First-principles data

calcium germanide (Ca5Ge3) (space group I4/mcm) (wavelength: 225, thickness: 10) was studied in r2SCAN, where its reflectance at 225 nm equals 39 %, its plasmonic quality factor −ε_1/ε_2 at 225 nm equals 0.33, its lightness in CIE L*a*b* colour space equals 76, its a* value equals -8, its b* component in CIE L*a*b* color space equals -3 and its chroma √(a*² + b*²) equals 9.